crystal	space group	case	functional	remark	result	expt.
Nb2N	R-3m	at 8 GPa	r2SCAN	-	near-Fermi-level density of states (DOS, window half-width ≈ 0.2 eV) 0.663 states/eV per atom; mean Fermi velocity ⟨v_F⟩ 4.169 10⁵ m/s	-
SnMoTe4	P-6m2	on the lattice of TiMoTe4	r²SCAN+rVV10	-	near-Fermi-level density of states (DOS, window half-width ≈ 0.2 eV) 0.344 states/eV per atom	-
Pt5Mg	P4/mmm	in the Pt5Ag lattice	HSE12	-	near-Fermi-level density of states (DOS, window half-width ≈ 0.2 eV) 0.750 states/eV per atom	-
CaTiPd2	P4/mmm	-	HSE12	-	near-Fermi-level density of states (DOS, window half-width ≈ 0.2 eV) 0.493 states/eV per atom	-
TaFeNiAl	F-43m	on the lattice of TaFeIrAl	mBEEF	-	near-Fermi-level density of states (DOS, window half-width ≈ 0.2 eV) 0.240 states/eV per atom; mean Fermi velocity ⟨v_F⟩ 3.340 10⁵ m/s; spin polarization ratio near the Fermi energy 77.72 %; maximum site-projected spin moment 1.513 Bohr magnetons	-
ordered Sn0.2Ge0.8	Imma	-	SOGGA	-	near-Fermi-level density of states (DOS, window half-width ≈ 0.2 eV) 0.063 states/eV per atom	-
ZrVW2N2	Amm2	-	HSE06	-	near-Fermi-level density of states (DOS, window half-width ≈ 0.2 eV) 0.416 states/eV per atom	-
ZrIr2Zn	P4/mmm	-0.75% biaxial strain in the (110) plane	r2SCAN	-	near-Fermi-level density of states (DOS, window half-width ≈ 0.2 eV) 0.212 states/eV per atom; mean Fermi velocity ⟨v_F⟩ 5.937 10⁵ m/s; strain energy 2.328 meV per atom; direction-averaged in-plane stress σ_ip (positive for tension) -3.125 GPa	-
rhombohedral perovskite LaCuO3	-	ε = +2.4% along [11-20], all other strain components zero	PBEsol	-	near-Fermi-level density of states (DOS, window half-width ≈ 0.2 eV) 0.280 states/eV per atom; strain energy 4.654 meV per atom; applied uniaxial stress (σ > 0 for tension) 5.569 GPa	-
Nb2Mo3	R-3m	-	LDA	-	near-Fermi-level density of states (DOS, window half-width ≈ 0.2 eV) 0.580 states/eV per atom	-
V2AuC	R-3m	-	LDA	-	near-Fermi-level density of states (DOS, window half-width ≈ 0.2 eV) 0.613 states/eV per atom; mean Fermi velocity ⟨v_F⟩ 3.400 10⁵ m/s	-
Hf2ZrSe2Te4	P3m1	uniaxial strain ε = +0.8% along [11-20]	mBEEF	-	near-Fermi-level density of states (DOS, window half-width ≈ 0.2 eV) 0.151 states/eV per atom	-
PdNiSn	P4/nmm	-	LDA	-	near-Fermi-level density of states (DOS, window half-width ≈ 0.2 eV) 0.253 states/eV per atom	-
TiNbSi2As2	P4mm	-	PBEsol	-	near-Fermi-level density of states (DOS, window half-width ≈ 0.2 eV) 0.304 states/eV per atom; isotropic shear modulus μ (Hill approximation) 111.7 GPa; Young's modulus (Voigt–Reuss–Hill average) 269.2 GPa; C11 279.4 GPa; C12 94.15 GPa; C13 77.38 GPa	-
VCo3Al2	P4/mmm	-	rVV10	-	near-Fermi-level density of states (DOS, window half-width ≈ 0.2 eV) 0.696 states/eV per atom; spin polarization ratio near the Fermi energy 77.57 %; maximum site-projected spin moment 0.723 Bohr magnetons	-
Pt2GaSi	P4/mmm	-	MS2	-	near-Fermi-level density of states (DOS, window half-width ≈ 0.2 eV) 0.323 states/eV per atom; mean Fermi velocity ⟨v_F⟩ 8.183 10⁵ m/s	-
RhNi2Ag3	P4/mmm	-	HSE06	-	near-Fermi-level density of states (DOS, window half-width ≈ 0.2 eV) 0.344 states/eV per atom; spin polarization ratio near the Fermi energy -30.47 %; maximum site-projected spin moment 1.299 Bohr magnetons	-
Mn	R-3m	at 10 GPa	r2SCAN	-	near-Fermi-level density of states (DOS, window half-width ≈ 0.2 eV) 1.253 states/eV per atom; mean Fermi velocity ⟨v_F⟩ 3.068 10⁵ m/s	-
LaSrPdAg	Amm2	-	HSE03	-	near-Fermi-level density of states (DOS, window half-width ≈ 0.2 eV) 0.713 states/eV per atom; mean Fermi velocity ⟨v_F⟩ 4.383 10⁵ m/s	-
WPtCd	P4/nmm	biaxially strained by +3% in the (001) plane	PBEsol	-	near-Fermi-level density of states (DOS, window half-width ≈ 0.2 eV) 0.555 states/eV per atom; strain energy 31.43 meV per atom; direction-averaged in-plane stress σ_ip (positive for tension) 8.807 GPa	-
NbNiSn	F-43m	-	LDA	-	near-Fermi-level density of states (DOS, window half-width ≈ 0.2 eV) 1.215 states/eV per atom; mean Fermi velocity ⟨v_F⟩ 2.348 10⁵ m/s	-
CaCu4In	F-43m	-	rSCAN	-	near-Fermi-level density of states (DOS, window half-width ≈ 0.2 eV) 0.444 states/eV per atom	-
CrSn2	I4/mmm	-	LDA	-	near-Fermi-level density of states (DOS, window half-width ≈ 0.2 eV) 0.370 states/eV per atom; mean Fermi velocity ⟨v_F⟩ 1.893 10⁵ m/s; isotropic shear modulus μ (Hill approximation) 66.65 GPa; Young's modulus (Voigt–Reuss–Hill average) 168.2 GPa; C11 190.5 GPa; C12 86.20 GPa	-
MoCo	Pmma	-	HSE06	-	near-Fermi-level density of states (DOS, window half-width ≈ 0.2 eV) 0.636 states/eV per atom; mean Fermi velocity ⟨v_F⟩ 5.369 10⁵ m/s	-
CoPt3	C2/m	biaxially strained by +3.6% in the (001) plane	r2SCAN	-	near-Fermi-level density of states (DOS, window half-width ≈ 0.2 eV) 0.888 states/eV per atom; mean Fermi velocity ⟨v_F⟩ 3.809 10⁵ m/s; spin polarization ratio near the Fermi energy -41.48 %; maximum site-projected spin moment 2.281 Bohr magnetons; strain energy 34.35 meV per atom; direction-averaged in-plane stress σ_ip (positive for tension) 9.958 GPa	unstrained CoPt3 (Cu3Au type, Pm-3m): ordered moment 1.64 μB (for Co, atomically ordered)
BaLaHf2O6	P4/mmm	-	LDA	-	near-Fermi-level density of states (DOS, window half-width ≈ 0.2 eV) 0.396 states/eV per atom	-
Rh2AgGa3	P4/mmm	-	HSE06	doubtful: it relaxed to a cell whose proportions differ from the given one's by over 8%	near-Fermi-level density of states (DOS, window half-width ≈ 0.2 eV) 0.320 states/eV per atom	-
Co3CuAl4	P4/mmm	-	r2SCAN	-	near-Fermi-level density of states (DOS, window half-width ≈ 0.2 eV) 0.355 states/eV per atom	-
TaNi	P4/nmm	-	r2SCAN	-	near-Fermi-level density of states (DOS, window half-width ≈ 0.2 eV) 0.503 states/eV per atom; mean Fermi velocity ⟨v_F⟩ 4.559 10⁵ m/s	-
Rb2RuClBr5	I4mm	in the Cs2RuClBr5 lattice	PBEsol	-	near-Fermi-level density of states (DOS, window half-width ≈ 0.2 eV) 0.671 states/eV per atom; spin polarization ratio near the Fermi energy -99.92 %; maximum site-projected spin moment 1.309 Bohr magnetons	-
Co2TiSi2	I4/mmm	-	HISS+SOC	-	near-Fermi-level density of states (DOS, window half-width ≈ 0.2 eV) 0.316 states/eV per atom	-
WZn2Ga	P4/mmm	-	PBEsol	-	near-Fermi-level density of states (DOS, window half-width ≈ 0.2 eV) 0.615 states/eV per atom; mean Fermi velocity ⟨v_F⟩ 3.989 10⁵ m/s; isotropic shear modulus μ (Hill approximation) 55.49 GPa; Young's modulus (Voigt–Reuss–Hill average) 149.5 GPa; C11 197.1 GPa; C12 162.2 GPa	-